First-principles data

r²SCAN predicts that migration of the rhodium vacancy along the Σ3 (112)/[1-10] symmetrical tilt boundary in RhAl with the CsCl structure (remark: not checked against measurements) has a segregation energy of the defect from the RhAl lattice interior (negative = trapped at the boundary) of -0.08 eV.